Simulation summary

Within MACE-MPA-0 (machine-learned potential), AuPd2Zn6 [P-62m] is found to have a bulk modulus K of 101 GPa.

LaO6Ra2Sb [R-3] (keeping the Ra2LaBiO6 lattice) was studied in SOGGA, where its static k value equals 36.3.

Within DFT (LDA), B2NSb [R3m] is found to have a DOS within ~0.2 eV of EF of 0.157 states/eV per atom.

Cd2O4Pt [Pbam] (keeping the Ca2PtO4 lattice) was studied in hybrid DFT (HSE06), where its wavenumber of the lowest-lying optical phonon at the Brillouin zone centre (negative if imaginary) equals 65.63 cm-1.

Within rVV10, B3Ca4N6Na [Im-3m] is found to have an average volume per atom of 13.7 Å^3/atom.

Within SCAN, HHfN [F-43m] is found to have an average volume per atom of 10.0 Å^3/atom.

Al3Cu2NiY3 [P-62m] was studied in MACE-MPA-0 (machine-learned potential) (remark: without LO-TO splitting), where its highest optical phonon frequency at Γ equals 282 cm-1.

N3NbTiZr [P6_322] was studied in MS-B86bl, where its DOS within ~0.4 eV of EF equals 0.523 states/eV per atom.